Computed values

We ran RPBE on r2SCAN+rVV10 geometries on a shorted capacitor of polar (Pca21) Hf0.5Zr0.5O2 (001) between Ta-ended TaN(111) electrodes (8 cation planes thick, ordered alloy, rock-salt TaN strained to fit the film, abrupt single-domain model, polarization counted from cubic fluorite, with 1 O removed for each outermost cation at its top interface, polarized toward the top interface) (remark: not checked against measurements; an electrode reconstructed; an electrode reconstructed in the reference capacitor; includes any change in the interface's reconstruction) and found that its O extraction energy from the stoichiometric interface (μO from O2 at 0 K, no correction applied) is 4.38 eV per O removed.
When a shorted capacitor of polar (Pca21) Hf0.5Zr0.5O2 (001) between O-ended IrO2(100) electrodes (8 cation planes thick, ordered alloy, rutile IrO2 strained to fit the film, abrupt single-domain model, polarization counted from cubic fluorite, with 1 O removed for each outermost cation at its top interface, polarized away from the top interface) is calculated with r2SCAN+rVV10 (remark: not checked against measurements; an electrode reconstructed; the reference film became distorted at an interface; includes any change in the interface's reconstruction), the O extraction energy from the stoichiometric interface (μO from O2 at 0 K, no correction applied) is 3.13 eV per O removed.